Task: estimate the DFT (PBEsol) result for an ordered alloy with Ga on 1 of 16 Si sites in Si in Fd-3m (neutral Si15Ga cell of symmetry F-43m, in tension along [111], other stresses relaxed).
Answer: true tensile stress (at 1% tensile strain) 1.22 GPa, true tensile stress (at 2.5% tensile strain) 3.18 GPa, true tensile stress (at 5% tensile strain) 6.67 GPa, true tensile stress (at 7.5% tensile strain) 10.2 GPa, true tensile stress (at 10% tensile strain) 13.6 GPa and true tensile stress (at 12.5% tensile strain) 16.3 GPa

Q: What does r2SCAN meta-GGA give for TaN in P-6m2 (WC-type structure, under a constant hydrostatic tension of 2 GPa, in tension along [0001], other stresses relaxed, stress and strain counted from the hydrostatic state) (remark: past the first instability in r2SCAN)?
A: The true tensile stress (at 17.5% tensile strain) is 94.7 GPa, the true tensile stress (at 20% tensile strain) is 101.9 GPa, the true tensile stress (at 22.5% tensile strain) is 107.9 GPa, the true tensile stress (at 25% tensile strain) is 112.5 GPa, the true tensile stress (at 27.5% tensile strain) is 115.8 GPa and the true tensile stress (at 30% tensile strain) is 117.8 GPa.

Q: What does DFT (PBEsol) give for an ordered alloy with silicon at a site fraction x = 1/8 on the arsenic sublattice of gallium(III) arsenide (GaAs) in F4̄3m, no. 216 (neutral Ga₈As₇Si supercell, space group F4̄3m, uniaxial tension along [111], all other stress components relaxed)?
A: The true tensile stress (at 15% tensile strain) is 12.9 GPa, the true tensile stress (at 17.5% tensile strain) is 13.3 GPa and the true tensile stress (at 20% tensile strain) is 12.9 GPa.

Task: estimate the r2SCAN meta-GGA result for aluminium (Al) in Fm3̄m, no. 225 (under uniaxial strain perpendicular to (100), in-plane lattice parameters fixed).
Answer: true tensile stress (at 18% tensile strain) 13.4 GPa and true tensile stress (at 21% tensile strain) 14.0 GPa